| Formula | Space group | Method | Result |
|---|---|---|---|
| cubic LaYMgIn | F-43m | r2SCAN meta-GGA | CIE L* 81; a* value 0.00; color parameter b* 2; CIELAB chroma 2 |
| RbAgZrBr6 | P-31c | r2SCAN+rVV10 | principal EFG component Vzz at the Zr site -1.01 ×10²¹ V/m²; Zr quadrupolar asymmetry parameter ηQ 0.00; magnitude of CQ(Zr) 4.31 MHz; highest Zr NQR frequency 1.29 MHz; principal EFG component Vzz at the Br site 12.6 ×10²¹ V/m²; Br quadrupolar asymmetry parameter ηQ 0.49 |
| cubic CsNa3Hg4F12 | Im-3 | r2SCAN meta-GGA | F quadrupolar asymmetry parameter ηQ 0.31 |
| monoclinic Li2In2SiSe6 | Cc | r2SCAN+rVV10 | band gap pressure coefficient -18.1 meV/GPa; calculated volume deformation potential of the band gap aV 0.50 eV; calculated rate of change of the minimum vertical gap with the natural logarithm of volume 0.50 eV; inverse volume compressibility 27.9 GPa |
| tetragonal V2CrGa | P42/mmc | r2SCAN with spin–orbit coupling | magneto-crystalline anisotropy energy density K_MCA 0.15 MJ/m³; E_MCA 0.017 meV per magnetic atom |
| Sr4GaNbO8 | P21/c | r2SCAN meta-GGA | energy spacing of the two uppermost valence bands 0.00 eV |
| Rb3AuAt2 | Immm | r2SCAN+rVV10 | 4p orbital population per Rb atom (occupied states) 6.0; Rb 4p-band center vs. VBM (occupied states) -9.85 eV; 5d orbital population per Au atom (occupied states) 10; Au 5d-band center vs. VBM (occupied states) -0.93 eV; 6p orbital population per At atom (occupied states) 5.7; At 6p-band center vs. VBM (occupied states) -0.59 eV |
| orthorhombic TlCu4F7 | Immm | r2SCAN+U | plasma energy ħω_p 1.40 eV; root-mean-square Fermi velocity 1.54 ×10⁵ m/s; product of electrical resistivity ρ and carrier mean free path λ 43.9 ×10⁻¹⁶ Ω m²; smallest principal plasma frequency 0.34 eV; ħω_p (max) 2.33 eV; ρ0λ along the best axis 16.0 ×10⁻¹⁶ Ω m² |